DFT results

## HfTiO4 [P-421m], -1% uniaxial strain along [100]
r²SCAN results
orientationally averaged effective hole mass (harmonic average): 2.334 mₑ

## Al2AsSb [R3m]
r2SCAN+D3(BJ) results
remark: doubtful: it includes the strain energy of another functional's geometry
ΔE_f: -0.38 eV atom⁻¹

## In2AlGaSe6 [No. 1], lattice parameters set to In2AlGaS6 values
PBE0@PBE results
theoretical E_gap: 2.21 eV

## Ga3PAs2 [P3m1], at 6 GPa
PBE results
ΔV/V: -7.362 %

## chalcopyrite CuInSe2 [I-42d], +2.25% shear strain between [100] and [001]
LDA results
E_strained − E_unstrained: 1.260 meV/atom
shear stress σ_s: 0.777 GPa

## TiMoN2 [No. 187], under 4 GPa
r²SCAN results
unit cell dimension a: 2.865 Å
lattice constant c: 5.396 Å
crystal density: 7.436 g/cm³
average nearest-neighbor distance ⟨d_NN⟩: 2.130 Å

## Zn3InAlO6 [R3m], -3% biaxial strain in the (0001) plane, other dimensions held
PET-OMAD-S (machine-learned potential) results
E_strained − E_unstrained: 25.08 meV/atom
mean biaxial stress (tension positive): -12.51 GPa

## CuAlCl2Br2 [No. 8], +2% uniaxial deformation along [010]
PBE+D3(BJ) results
V/N: 23.5 A^3/atom

## Rb3BiSbCl9 [No. 156], lattice parameters set to Cs3BiSbCl9 values
PBEsol results
theoretical lowest direct band-gap energy E_dir: 2.833 eV

## Sn3Zn2O5 [R-3m]
MACE-MPA-0 (machine-learned potential) results
V/N: 14.0 A^3/atom

## V2TaNbO8 [No. 71], +1.6% uniaxial deformation along [001], cell otherwise fixed
PBE results
electronic density of states near the Fermi level (within about 0.4 eV): 0.510 states/eV per atom
electron spin polarization in an energy window around E_F: 87.94 %
largest on-site spin moment: 1.693 μ_B
E_strained − E_unstrained: 2.751 meV/atom
longitudinal stress in uniaxial tension (+) or compression (−): 5.294 GPa

## Mg2HfZrO6 [I4/m]
SevenNet-0 (machine-learned potential) results
V/N: 12.7 A^3/atom

## Fe2Co2PtAu3 [P4mm]
EAM (force field) results
Voigt–Reuss–Hill shear modulus: 50.56 GPa
modulus of elasticity (Hill average): 139.1 GPa
elastic stiffness constant C11: 252.7 GPa
elastic stiffness constant C12: 148.1 GPa
elastic stiffness constant C13: 172.5 GPa
elastic stiffness constant C33: 195.4 GPa

## La2In [P63/mmc], +2% biaxial strain in the (0001) plane
r²SCAN results
V/N: 33.8 A^3/atom

## Cu2CrNiO4 [No. 13]
PBE+U results
unit cell dimension a: 5.982 Å
b: 6.080 Å
lattice constant c: 5.241 Å
conventional unit-cell parameter β: 107.4 degrees

## Fe6PtPd [No. 123], +1.2% shear deformation between [100] and [001]
PBEsol results
electronic density of states near the Fermi level (within about 0.2 eV): 1.135 states/eV per atom
electron spin polarization in an energy window around E_F: -51.72 %
largest on-site spin moment: 2.673 μ_B
E_strained − E_unstrained: 0.480 meV/atom
shear stress σ_s: 1.043 GPa